Calculated properties

Q: What does r2SCAN+rVV10 give for CoLa2S (Cmcm)?
A: The mean Bader charge (La) is 1.36 e, the mean Bader charge (Co) is -1.13 e and the mean Bader charge (S) is -1.59 e.

Q: What does HSE06 give for Fr2KScF6 (Fm-3m)?
A: The theoretical band gap is 8.62 eV.

Task: estimate the r2SCAN result for GaZn5Y6 (Cmmm).
Answer: reflectance (450 nm) 52 %, reflectance (550 nm) 51 %, reflectance (633 nm) 51 % and reflectance (650 nm) 51 %

Q: What does r2SCAN+rVV10 give for Fr4O5Te (I4)?
A: The nearest neighbours (O–Te) is 1.86 Å and the nearest neighbours (Fr–O) is 2.98 Å.

Task: estimate the r2SCAN result for SnLiF5 (C2/c).
Answer: energy above hull 8 meV/atom, cohesive energy 4.17 eV/atom, density 3.68 g/cm³ and formation energy with spin-orbit coupling -2.848 eV/atom

Q: What does r2SCAN give for Cs2TiO8P2 (P212121)?
A: The nearest neighbours (P–O) is 1.49 Å, the nearest neighbours (Ti–O) is 1.65 Å and the nearest neighbours (Cs–O) is 3.00 Å.

Task: estimate the r2SCAN result for AlInN2 (Pna21).
Answer: mean electron effective mass 0.23 electron masses

Task: estimate the r2SCAN result for Rh7Y3As4 (C2/m).
Answer: nearest neighbours (Rh–As) 2.45 Å, nearest neighbours (Y–As) 2.88 Å and nearest neighbours (Y–Rh) 2.91 Å